When a B-for-Ga substitution adjacent to a Ga-site vacancy (B_Ga–V_Ga) in zincblende GaAs (charge -1, spin 1, about Cs symmetry, nucleus: As with 3 Ga at 2.44 to 2.46 Å, 3.78 Å from the atom with the most spin, mean of 2 alike) is calculated with r2SCAN on HSE06 geometries, the N↑ − N↓ in the atom's Voronoi cell is 0.327 electrons.
We ran DFT-HSE06 on Ga on Sn's site next to N on O's site in rutile SnO2 (P42/mnm) (charge -1, spin 1/2, about C2v symmetry, nucleus: Sn with 5 O at 2.07 to 2.09 Å and 1 N at 2.11 Å, 2.11 Å from the atom with the most spin, mean of 2 alike) and found that its N↑ − N↓ in the atom's Voronoi cell is -0.005 electrons, its s-projected spin magnetization within the atom's PAW sphere is -0.009 electrons, its site-projected net spin of p character (PAW sphere) is -0.008 electrons, its d-projected spin magnetization within the atom's PAW sphere is 0.003 electrons and its f-orbital spin population in the atom's PAW sphere is 0.004 electrons.
We ran DFT-HSE06 on a Rh interstitial defect (Rh_i) in 4H-SiC (4H polytype, charge +1, spin 1, about C3v symmetry, nucleus: Si with 4 C at 1.86 to 1.95 Å and 1 Rh at 2.57 Å, 2.57 Å from the atom with the most spin, mean of 3 alike) (remark: the ground state is unsure) and found that its N↑ − N↓ in the atom's Voronoi cell is 0.009 electrons, its s-projected spin magnetization within the atom's PAW sphere is 0.003 electrons, its site-projected net spin of p character (PAW sphere) is 0.006 electrons and its d-projected spin magnetization within the atom's PAW sphere is 0.001 electrons.
When a La-for-Zr substitution adjacent to a Ti-for-Zr substitution (La_Zr–Ti_Zr) in monoclinic ZrO2 (P2_1/c) (charge 0, spin 1/2, about C1 symmetry, nucleus: O with 3 Zr at 2.06 to 2.14 Å, 2.68 Å from the atom with the most spin) is calculated with r2SCAN on HSE06 geometries (remark: a lower, rearranged state exists), the N↑ − N↓ in the atom's Voronoi cell is 0.032 electrons.
We ran DD-PBE0 on HSE06 geometries on a N-for-O substitution adjacent to a H interstitial defect (N_O–H_i) in C-type Y2O3 (charge -1, spin 1/2, about C1 symmetry, nucleus: Y with 6 O at 2.27 to 2.35 Å, 3.76 Å from the atom with the most spin) (remark: this charge is never the stable one) and found that its N↑ − N↓ in the atom's Voronoi cell is 0.136 electrons.
When a Hf-for-Ga substitution adjacent to a Ga-site vacancy (Hf_Ga–V_Ga) in monoclinic Ga2O3 (charge -1, spin 1/2, on the Ga site with 4 O at a mean 1.84 Å and the Ga site with 4 O at a mean 1.84 Å, about Cs symmetry, nucleus: Hf with 6 O at 2.04 to 2.08 Å, part of the defect, 3.74 Å from the atom with the most spin) is calculated with r2SCAN on HSE06 geometries (remark: this charge is never the stable one), the N↑ − N↓ in the atom's Voronoi cell is 0.000 electrons.
We ran DD-PBE0 on HSE06 geometries on Al on Hf's site next to F on O's site in HfZrO4 (Pc) (polar orthorhombic phase, Hf and Zr in alternate (001) planes, charge +1, spin 1/2, on the O site with 2 Hf and 1 Zr at a mean 2.11 Å, about C1 symmetry, nucleus: Hf with 7 O at 2.01 to 2.46 Å, 2.46 Å from the atom with the most spin) (remark: a lower, rearranged state exists) and found that its N↑ − N↓ in the atom's Voronoi cell is -0.007 electrons.
When a Fe-for-La substitution (Fe_La) in A-type La2O3 (charge +3, spin 2, about C1 symmetry, nucleus: La with 7 O at 2.31 to 2.71 Å, 6.01 Å from the atom with the most spin) is calculated with DFT-HSE06 (remark: this charge is never the stable one; a lower, rearranged state exists), the N↑ − N↓ in the atom's Voronoi cell is 0.016 electrons, the s-projected spin magnetization within the atom's PAW sphere is 0.001 electrons, the site-projected net spin of p character (PAW sphere) is 0.013 electrons, the d-projected spin magnetization within the atom's PAW sphere is -0.002 electrons and the f-orbital spin population in the atom's PAW sphere is 0.003 electrons.
We ran DD-PBE0 on HSE06 geometries on a substitutional C dopant adjacent to a substitutional N dopant (C_Ge–N_Ge) in diamond-cubic Ge (at the measured lattice, charge 0, spin 1/2, about C3v symmetry, nucleus: Ge with 4 Ge at 2.45 Å, 5.78 Å from the atom with the most spin, mean of 3 alike) and found that its N↑ − N↓ in the atom's Voronoi cell is 0.014 electrons.
We ran DFT-HSE06 on a Ti-for-Hf substitution adjacent to a Zr-for-Hf substitution (Ti_Hf–Zr_Hf) in o-HfO2 (Pca2_1) (charge -2, spin 1, about C1 symmetry, nucleus: Ti with 7 O at 2.15 to 2.40 Å, part of the defect and with the most spin) (remark: the electron may be partly the host's own) and found that its N↑ − N↓ in the atom's Voronoi cell is 1.656 electrons, its s-projected spin magnetization within the atom's PAW sphere is 0.008 electrons, its site-projected net spin of p character (PAW sphere) is 0.010 electrons and its d-projected spin magnetization within the atom's PAW sphere is 1.557 electrons.
When a Ga-for-Al substitution adjacent to a La-for-Al substitution (Ga_Al–La_Al) in alpha-Al2O3 (charge -1, spin 1/2, about C1 symmetry, nucleus: La with 10 O at 2.13 to 3.04 Å, part of the defect, 3.31 Å from the atom with the most spin) is calculated with PBEsol on HSE06 geometries (remark: this charge is never the stable one), the N↑ − N↓ in the atom's Voronoi cell is 0.006 electrons.
When a Co interstitial defect (Co_i) in diamond cubic Si (Fd-3m) (charge 0, spin 1/2, about D3d symmetry, nucleus: Si with 4 Si at 2.35 to 2.36 Å, 3.55 Å from the atom with the most spin, mean of 6 alike) is calculated with PBEsol on HSE06 geometries (remark: not HSE06's ground state; another electronic state than HSE06's; not a gapped ground state in this method), the N↑ − N↓ in the atom's Voronoi cell is 0.003 electrons.
We ran DD-PBE0 on HSE06 geometries on a P-for-Si substitution adjacent to a Ti-for-Hf substitution (P_Si–Ti_Hf) in HfSiO4 (I4_1/amd) (charge -1, spin 1, about Cs symmetry, nucleus: Ti with 7 O at 2.13 to 2.46 Å, part of the defect and with the most spin) and found that its N↑ − N↓ in the atom's Voronoi cell is 1.747 electrons.
We ran DFT-HSE06 on an In-for-Ga substitution adjacent to a F interstitial defect (In_Ga–F_i) in wurtzite GaN (P6_3mc) (charge 0, spin 1/2, about C1 symmetry, nucleus: In with 4 N at 2.12 to 2.14 Å, part of the defect, 3.44 Å from the atom with the most spin) (remark: this charge is never the stable one) and found that its N↑ − N↓ in the atom's Voronoi cell is 0.000 electrons.
When an O-for-N substitution adjacent to a Zr-for-Al substitution (O_N–Zr_Al) in wurtzite AlN (charge 0, spin 1, about Cs symmetry, nucleus: Zr with 4 N at 2.10 to 2.69 Å and 1 O at 2.21 Å, part of the defect and with the most spin) is calculated with r2SCAN on HSE06 geometries (remark: the ground state is unsure), the N↑ − N↓ in the atom's Voronoi cell is 1.028 electrons.
When a substitutional Os dopant (Os_C) in cubic diamond (C) (charge +1, spin 1/2, about D2d symmetry, nucleus: C with 4 C at 1.54 to 1.56 Å, 2.97 Å from the atom with the most spin, mean of 4 alike) is calculated with r2SCAN on HSE06 geometries (remark: another electronic state than HSE06's), the N↑ − N↓ in the atom's Voronoi cell is -0.002 electrons.
We ran DD-PBE0 on HSE06 geometries on a Mg-for-Ga substitution adjacent to a H interstitial defect (Mg_Ga–H_i) in zincblende GaP (F-43m) (charge -1, spin 1/2, about Cs symmetry, nucleus: Ga with 4 P at 2.34 to 2.37 Å and 1 H at 2.61 Å, 3.88 Å from the atom with the most spin, mean of 2 alike) (remark: this charge is never the stable one) and found that its N↑ − N↓ in the atom's Voronoi cell is 0.011 electrons.
We ran DD-PBE0 on HSE06 geometries on a Co-for-Ti substitution (Co_Ti) in rutile TiO2 (P4_2/mnm) (charge 0, spin 1/2, about C1 symmetry, nucleus: Ti with 6 O at 1.88 to 2.01 Å, 3.5 Å from the atom with the most spin) (remark: a lower, rearranged state exists) and found that its N↑ − N↓ in the atom's Voronoi cell is -0.001 electrons.
When a Si-on-N antisite defect adjacent to a Ti-for-Si substitution (Si_N–Ti_Si) in beta-Si3N4 (charge +3, spin 1, on the N site with 3 Si at a mean 1.74 Å, about Cs symmetry, nucleus: Si with 4 N at 1.70 to 1.79 Å, 3.13 Å from the atom with the most spin, mean of 2 alike) is calculated with PBEsol on HSE06 geometries, the N↑ − N↓ in the atom's Voronoi cell is 0.005 electrons.
We ran PBEsol on HSE06 geometries on a Cd-for-Ge substitution (Cd_Ge) in rutile GeO2 (charge -1, spin 1/2, about D2h symmetry, nucleus: Cd with 6 O at 2.07 to 2.11 Å, part of the defect and with the most spin) and found that its N↑ − N↓ in the atom's Voronoi cell is 0.176 electrons.